Calculated properties

formula	space group	case	theory	remark	result
OH-terminated α-cristobalite SiO2(101) with 4.9 single Si-OH groups per nm²	-	band of the O-H stretch of weakly hydrogen-bonded OH bonded to Si (the higher in wavenumber of 2 such; 2 modes per cell) at the reacting site before the step O-H* + Hf(MeCp)2Me(OMe) → O-Hf(MeCp)2(OMe)* + CH4, 1.6 nm² cell	rev-vdW-DF2	such values missed their lab check in r2SCAN+rVV10	intensity-weighted band centre (harmonic) 3622 cm^-1
NiAl	Pm-3m, No. 221	I at a vacancy trap on the Al sublattice, I next to 8 Ni and 6 Al, including the vacancy's formation, I taken from HI with release of H2, removed Al referred to the pure element	r2SCAN+rVV10 on rescaled r2SCAN geometries	not checked against measurements	energy of solution ΔE_sol (ZPE not included) 5.10 eV; ZPE-corrected solution energy (ZPE from r2SCAN) 5.12 eV
nickel interfacial diffusion at the coincidence-lattice interface of Rh(111) against Si3N4(0001) in its β phase	-	matched at 25:3 surface cells, rotated by 30°, Si3N4 strained by 2% and 2%	DFT-PBEsol	the same calculation in r2SCAN missed its lab check; an idealized interface	energy difference between substitutional Ni and the most stable state of Ni there 0.00 eV; relative energy of the substitutional Ni–vacancy pair on Rh sites, referenced to the most stable Ni state there 0.69 eV; interstitial or interstitialcy Ni defect energy, with the most stable Ni state there as zero 0.77 eV
InCl3 + HN(CH3)2 → In(N(CH3)2)Cl2 + HCl (protonolysis, gas phase)	-	-	ωB97X-D3(BJ)	-	newly formed In–N bond distance in product 1 1.98 angstrom; Mayer bond order of the new In-N bond in the first product 1.10; first product's Hirshfeld charge on indium 0.66 e; H-Cl distance (new bond, second product) 1.28 angstrom; BO_Mayer(H–Cl) of the new bond in product 2 0.99
interstitial O atom in the vicinity of the a-Al2O3/a-In3GaZn2O8 interface	-	2.8 Å into the amorphous In3GaZn2O8 from interface 1, bonded to 1 In + 1 O + 1 Zn at charge +2, bonded to 1 Al + 2 In + 1 Zn at charge -2, Fermi level at the VBM of amorphous In3GaZn2O8, against O2 molecules	HISS	one site in one model; its depth differs with its charge; not checked against measurements	E^f (q = -1) 3.47 eV; E^f (q = -2) 4.67 eV
β-Si3N4	-	defect pair of Mg substituting for Si and P substituting for Si, charge 0, spin 1/2, about C1 symmetry, nucleus: N with 3 Si at 1.74 to 1.77 Å, 2.81 Å from the atom with the most spin	DFT-HSE06	-	nitrogen-14 hyperfine interaction tensor eigenvalue closest to zero 1.39 MHz; ¹⁴N HFC principal value Aii (second largest in magnitude) 1.40 MHz; largest-magnitude principal component of the nitrogen-14 hyperfine interaction 19.2 MHz; core spin-polarisation contribution to the ¹⁴N Fermi contact term -5.76 MHz
interstitial H near the Al2O3/Al0.25Ga0.75N(0001) interface	-	0.9 Å into the Al0.25Ga0.75N from interface 2, the N face, (000-1), of Al0.25Ga0.75N against Al2O3, bonded to 1 N at charge +1, bonded to 2 Al at charge -1	HISS	one site in one model; a metastable level in HSE06; the H stays a proton, with its electrons on the stack's own atoms; its depth differs with its charge; the same calculation in HSE06 missed its lab check	ε(0/-1) − E_VBM, Al0.25Ga0.75N 2.29 eV
m-ZrO2	-	Pt substituting for Zr, charge +1, spin 1/2, about C1 symmetry, nucleus: Zr with 7 O at 2.03 to 2.38 Å, 2.38 Å from the atom with the most spin	r2SCAN on HSE06 geometries	not checked against measurements	e²qQ/h (⁹¹Zr) -41.7 MHz